According to r2SCAN+SOC, MoS3TeZr (space group P3m1) has a DOS within ~0.2 eV of E_F of 0.689 states/eV per atom and a maximum site-projected spin moment of 0.005 μB. At the TM level, YLaAl2Si2 (yttrium lanthanum aluminum silicide) (space group P-3m1) shows a DOS within ~0.2 eV of E_F of 0.246 states/eV per atom. At the AM05 level, the Cr-Cu compound Cr3Cu2 (space group I4/mmm) (external pressure of 4 GPa) (remark: doubtful) shows a DOS within ~0.2 eV of E_F of 0.747 states/eV per atom, a spin polarization around the Fermi energy of 41.65 % and a maximum site-projected spin moment of 2.282 μB. At the AM05 level, Cu2ZnSnSeTe3 (space group Cm) (+3% biaxial strain in the (001) plane, other dimensions held) shows a DOS within ~0.2 eV of E_F of 0.112 states/eV per atom. According to SCAN, PtSi (platinum monosilicide) (space group P4/nmm) has a DOS within ~0.2 eV of E_F of 0.128 states/eV per atom. According to DFT-PBEsol, Co2MnNiB2 (cobalt manganese nickel boride) (space group Fmm2) has a DOS within ~0.2 eV of E_F of 0.998 states/eV per atom, a spin polarization around the Fermi energy of -40.28 %, a Voigt–Reuss–Hill shear modulus of 109.7 GPa, a Young's modulus E in the Hill approximation of 287.0 GPa, a maximum site-projected spin moment of 2.305 μB and a Poisson's ratio (Hill) of 0.308. At the PBEsol+SOC level, S2Se2SnV (space group Pm) (external pressure of 6 GPa) shows a DOS within ~0.2 eV of E_F of 0.524 states/eV per atom, a maximum site-projected spin moment of 0.847 μB and a magnitude of the largest atomic orbital magnetic moment of 0.020 μB. At the AM05 level, LaGe5 (lanthanum germanide) (space group Immm) shows a DOS within ~0.2 eV of E_F of 0.432 states/eV per atom. At the DFT-PBEsol level, Ti6IrBi (space group Pm-3) (+1.5% biaxial strain in the (001) plane) shows a DOS within ~0.2 eV of E_F of 1.120 states/eV per atom, a ΔE vs. the undeformed cell of 5.734 meV/atom and an average in-plane stress (tensile positive) of 3.555 GPa. At the DFT-PBEsol level, COTa2 (space group P-3m1) shows a DOS within ~0.2 eV of E_F of 0.364 states/eV per atom, a Voigt–Reuss–Hill shear modulus of 155.6 GPa, a Young's modulus E in the Hill approximation of 394.9 GPa, a C11 of 483.7 GPa, a C12 of 212.1 GPa and a C13 of 149.0 GPa. According to vdW-DF-cx, Cu2SnSb (copper tin antimonide) (space group R3m) has a DOS within ~0.2 eV of E_F of 0.413 states/eV per atom and an average v_F of 9.302 10⁵ m/s. According to DFT-r2SCAN, FeCo3Mn4 (space group Im-3m) (remark: doubtful) has a DOS within ~0.2 eV of E_F of 0.562 states/eV per atom, a spin polarization around the Fermi energy of 77.86 % and a maximum site-projected spin moment of 3.255 μB. At the BEEF-vdW level, the Ta-Al-Sn compound Ta6AlSn (space group Pm-3) (at the lattice parameters of Ta6AlGe) shows a DOS within ~0.2 eV of E_F of 1.304 states/eV per atom. According to r2SCAN+SOC, the Sr-Cu-Pt-Sn compound SrCuPtSn2 (space group I-4m2) has a DOS within ~0.2 eV of E_F of 0.446 states/eV per atom. At the DFT-r2SCAN level, Co5Ir (space group C2/m) shows a DOS within ~0.2 eV of E_F of 0.802 states/eV per atom, a spin polarization around the Fermi energy of -56.06 % and a maximum site-projected spin moment of 2.015 μB. At the DFT-HSE06 level, the Mn-Co-Ga compound Mn2CoGa (space group F-43m) (ε_biax = +1.2% in the (001) plane) shows a DOS within ~0.2 eV of E_F of 0.302 states/eV per atom, a spin polarization around the Fermi energy of -18.92 %, a maximum site-projected spin moment of 4.194 μB, a ΔE vs. the undeformed cell of -7.005 meV/atom and an average in-plane stress (tensile positive) of -0.775 GPa.